Computed values

LDA gives tetragonal Na3SbS4 (P-421c) a computed E$_g$^dir of 1.73 eV.